Calculated properties

Within RPBE//rev-vdW-DF2, the surface reaction SiI2N(C(CH3)(NCH3))(CH3)(ads) → Me-amd(ads) + SiI2(ads) on RhSi(011) (MnP structure, Si termination, b < a < c) (Me-amd: N,N'-dimethylacetamidinate) (remark: not checked against measurements) is found to have a ΔE of reaction with adsorbates at infinite separation of -0.63 eV.
Within transition-state theory on ωB97M-V//r2SCAN+rVV10, the reaction Ge-H* + BCl3 → Ge-BCl2* + HCl (ligand exchange on a hydrogen-ended surface) on Ge(100)-(2×1)-H with singly H-terminated dimer atoms (1.28 nm² cell) (remark: not checked against measurements) is found to have a log₁₀ of the first-order rate constant for reaction from the adsorbed state, in s⁻¹, at 300 °C of 0.1 and a log₁₀ of the first-order rate constant for reaction from the adsorbed state, in s⁻¹, at 400 °C of 2.1.
Within r2SCAN, layered hexagonal (held flat) AlN with Sc on 27.1% of the cation sites (clamped to the wurtzite phase's (0001) plane at -1% biaxial strain, one quasi-random Al35Sc13N48 cell) (remark: not checked against measurements) is found to have a unit-cell dimension a of 3.199 Å and a c-axis lattice constant of 4.539 Å.
Within r2SCAN-D4//ωB97X-D3(BJ), the dissociative attachment process e + CFI → F + CI⁻ in the gas phase (remark: not checked against measurements) is found to have a thermochemical threshold at 0 K of 3.09 eV.
a free-standing (101) film of 3 cation layers cut from monoclinic (P21/c) ZrO2 (bare) was studied in HSE06 on r2SCAN+rVV10 geometries (remark: not checked against measurements; it may have no barrier to the lower form; only metastable), where its E_surf (mean of both faces) equals 1.79 J m⁻², its E − E(bulk monoclinic P21/c) equals 1546.1 meV per cation and its absolute electrostatic potential energy difference between the vacuum regions on either side of the slab equals 0.01 eV.
Mo(CO)6 adsorbed on 4H-SiC(0001) slab with every top-layer silicon atom terminated by one hydrogen atom (0.98 nm² cell) was studied in r2SCAN+rVV10 (remark: on the hexagonally stacked one of this polytype's two terraces), where its shortest distance from the molecule's O to the surface's H equals 2.80 Å and its net molecular charge in the adsorbed state (Bader partitioning) equals -0.03 e.
HfCl4 adsorbed on a full inhibitor layer of trimethoxy(propyl)silane (bound by Si(nPr)(OMe)3 → SiC6H15O3* + ½ H2; 1.8 per nm²), less one molecule per cell, on bare (111) face of platinum (1.67 nm² cell) was studied in transition-state theory on rev-vdW-DF2//r2SCAN+rVV10 (remark: not checked against measurements; with estimated vibrations), where its Arrhenius activation energy of molecular desorption at 250 °C equals 2.06 eV, its decadic logarithm of the molecular desorption rate constant in s⁻¹ at 150 °C equals -7.4, its decadic logarithm of the molecular desorption rate constant in s⁻¹ at 250 °C equals -2.7 and its decadic logarithm of the molecular desorption rate constant in s⁻¹ at 350 °C equals 0.5.
Within HSE06-D3(BJ)//r2SCAN+rVV10, bis(cyclopentadienyl)dimethylhafnium adsorbed on a-Ta2O5 slab with 4.7 surface OH per nm² (1.27 nm² cell) (remark: not checked against measurements; one patch of a glass that a learned potential made; the slab has a lower form) is found to have a molecular E_ads, negative for exothermic adsorption of -1.58 eV.
Within HSE06 on r2SCAN geometries, a Zn atom (bonded to 4 O and 1 H; to 4 O without the defect; 1.90 Å from the defect) at an O vacancy holding one H (charge -1; as H on metal; the missing O was bonded to 1 In and 3 Zn; nearest metals In at 1.4 Å, Zn at 2.2 Å, Zn at 2.4 Å, Zn at 3.0 Å and In at 3.2 Å) in amorphous InGaZnO4 (remark: such values missed their lab check; a learned potential made the glass; metals trap two of the electrons, and in HSE06 such forms are almost never as stable as charge +1; includes a lasting rearrangement of the glass) is found to have a ⁶⁷Zn NQCC (C_Q) of -12.4 MHz.
Within DD-PBE0, a-InGaZnO (In:Ga:Zn = 3:2:1) with one O atom replaced by N (at an O site originally bonded to Ga at 1.85 Å, Ga at 1.88 Å, In at 2.20 Å) (remark: a learned potential made the glass; not checked against measurements, and a related check on crystals missed; one site in one model) is found to have a reaction energy for filling the oxygen vacancy with ½N2 (charge state 0 → -1, Fermi level at the CBM, negative if favorable) of -0.24 eV and a reaction energy for filling the oxygen vacancy with ½N2 (charge state +2 → -1, Fermi level at the CBM, negative if favorable) of -0.23 eV.
Chemical (antisite) disorder in Pd2Al3 [P-3m1, No. 164] (long-range order parameter 0.00, where 1 is ordered and 0 random) was studied in PBEsol (remark: the lattice partly rebuilt itself on relaxing; a cell changed shape, which a film might not allow; not fully relaxed), where its smallest nearest-neighbour separation between palladium atoms equals 2.64 Å, its d_min(Pd–Al) equals 2.35 Å and its smallest nearest-neighbour separation between aluminum atoms equals 2.50 Å.
Within HSE06-D3(BJ)//r2SCAN+rVV10, the etch step (*O)2(*SiH)SiH + H2O2(g) → (*O)2SiH(OH) + *SiH(OH) (H2O2 breaking the Si-Si dimer bond; O inserted in two of its back bonds) on Si(100)-(2×1), with one H on each dimer atom (1.18 nm² cell) (remark: not checked against measurements) is found to have a ΔE_ads before reaction (negative if bound) of -0.27 eV and a reaction energy from the separated reactants to the product of -5.85 eV.
Within PBEsol + Boltzmann transport with a constant mean free path, B2 YRh (r2SCAN structure) (remark: the same calculation in r2SCAN missed its lab check; the mean Hall coefficient's sign depends on the scattering that is assumed) is found to have a weak-field ordinary Hall coefficient at 295 K of -0.036 ×10⁻¹⁰ m³/C.
Within r2SCAN+rVV10, the reaction Hf(NMe2)4 → C8H23HfN4* + H* (by C-H scission; Hf(NMe2)4 = tetrakis(dimethylamido)hafnium) at a full inhibitor layer of benzenethiol (bound by PhSH → C6H5* + S* + ½ H2; 2.0 per nm²) on bare (110) face of tungsten (1.48 nm² cell) (remark: an unconfirmed saddle) is found to have a C–H distance of the forming or breaking bond in the activated complex of 1.51 Å, a H–W distance of the forming or breaking bond in the activated complex of 2.15 Å and a C–W distance of the forming or breaking bond in the activated complex of 3.15 Å.
N* on Si-terminated NiSi2(111) (* = surface-bound atom) was studied in RPBE//rev-vdW-DF2 (remark: the same calculation in rev-vdW-DF2 missed its lab check), where its formation energy ΔEf with respect to gaseous NH3 and H2 equals 1.68 eV.
The V_N–F complex in ZrN [Fm-3m, No. 225] (F next to 6 Zr) was studied in r2SCAN (remark: not checked against measurements), where its interstitial F–vacancy binding energy without zero-point correction (positive = attractive) equals 2.89 eV and its vacancy trapping energy of interstitial fluorine with zero-point correction (positive when trapping is favorable) equals 2.95 eV.